{"compound": "Na2NiAlF7", "space_group": "Imma", "system": "neutral Al vacancy, 44-atom cell", "method": "DFT-PBEsol", "net spin moment of the cell [μB]": 5, "largest spin moment on one atom [μB]": 1.000}
{"compound": "cadmium zinc sulfide (CdZnS₂)", "space_group": "P3m1, trigonal", "system": "V_Zn× (site 2 of 2), 32-atom simulation cell", "method": "PW91+U", "remark": "doubtful: the moment doesn't fit the electron count, so bands are partly filled on this k-mesh", "net spin moment of the cell [μB]": 1.561, "largest spin moment on one atom [μB]": 0.192}